ordered Ge0.25Si0.75C [P3m1]; rev-vdW-DF2; energy of mixing from Ge5Si3 and C5Si3 in the P3m1 structure -121.1 meV/atom
AlIn2Sb2As (11-20) surface [P3m1], 6.6 Å film; DFT (PBE); ionization energy 4.7 eV
ordered Ge2Sn0.5Si0.5N4 [I-4]; HSE06@PBE; calculated band gap 2.7 eV
ordered MgSe0.25Te0.75 (010) surface [Cm], 4.5 Å film; DFT (PBE); surface energy 0.3 J/m²
Mg6S3SeTe2 [Pmm2], Va_Mg^0 (site 5 of 6), 24-atom cell; DFT (PBEsol) (remark: doubtful: the moment doesn't fit the electron count, so bands are partly filled on this k-mesh); calculated widest gap near the Fermi level 1.938 eV; calculated gap between filled and empty levels 0.000 eV
CrBr3 [R-3], sheet, 1 layer; hybrid DFT (HSE06); electron affinity 4.4 eV
GeSi3 [R-3m], Ga substituting for Ge, 1 in 8; DFT (PBE); lattice constant a 3.907 Å; lattice constant c 38.43 Å; mean distance from the doped site to its 4 nearest neighbours 2.406 Å; change in volume per atom 0.099 %
WTaS3Se [C2/m], 2D slab, 1 layer; PBE+D3(BJ); density of states within about 0.2 eV of the Fermi level 0.492 states/eV per atom
Ge3Si2C3 [P3m1], neutral O interstitial, 32-atom cell; DFT (PBE); largest shift of a host atom 1.062 Å
HfSr2SiO6 (110) surface [Fm-3m], 10.9 Å film; DFT (PBEsol); electron affinity 3.7 eV
HfSSe, Va_Hf^0 in a sheet, 36-atom cell, from the pure elements; PET-OMat-S (machine-learned potential); formation energy 7.3 eV
ordered Cd0.25Zn0.75Se0.125S0.625Te0.25 [Cmm2]; PET-OMat-S (machine-learned potential); shear modulus (Hill average) 24.40 GPa; Young's modulus (Hill average) 63.71 GPa; highest zone-centre vibration of the computed cell 287.6 cm⁻¹; energy of mixing from CdZn3Se3Te and CdZn3S3Te in the Pmm2 structure 2.890 meV/atom
ZnBeGe2As2P2 [C2]; DFT (LDA); formation energy -0.2 eV per atom
TiZrPbSrO6 [Pmm2]; mBJ; hole mass (harmonic mean over directions) 0.685 m_e
InAlAsSb [R3m], neutral In-on-Al antisite, 28-atom cell; DFT (PBE); mean outward shift of the defect site's first shell of neighbours 0.150 Å; largest shift of a host atom 0.164 Å
SnGeSiN4 [Pm]; PBE0; calculated widest gap near the Fermi level 3.609 eV; calculated gap between filled and empty levels 3.609 eV
Cd2SeTe [P-4m2], under -2.4% of biaxial strain in the (001) plane; SCAN; calculated widest gap near the Fermi level 0.756 eV; calculated gap between filled and empty levels 0.756 eV
WTaN2 (11-20) surface [P3m1], 7.6 Å film; DFT (PBE); work function 3.6 eV
HfSrTe6 [Amm2], 2D slab, 1 layer; DFT (LDA); density of states within about 0.2 eV of the Fermi level 0.390 states/eV per atom
NiPtSi2 (010) surface [Pmc2_1], 5.9 Å film; optB88-vdW; work function 4.7 eV
CoNi6 [C2/m], (100) surface, 14.9 Å film; vdW-DF; magnetic moment 0.8 μB per atom
SnGeS2Te2, sheet; DFT (PBE); formation energy -0.1 eV per atom
orthorhombic dicadmium stannate (010) surface, 10.0 Å film; DFT (PBE); electron affinity 5.2 eV
PtNiGe2 [P21/m], (010) surface, 7.2 Å film; DFT (LDA); work function 4.8 eV